Computed values

a free-standing (001) film of 2 cation layers cut from tetragonal (P42/nmc) Hf0.5Zr0.5O2, indexed on a 3.6 × 3.6 × 5.2 Å cell, Hf and Zr in alternate planes, with 2 H2O taken up on each face per 26 Å² cell
functional: HSE06 on r2SCAN+rVV10 geometries
remark: not checked against measurements; it may have no barrier to the lower form; sensitive to the arrangement of H; only metastable
absolute difference in E_vac between the top and bottom surfaces: 0.53 eV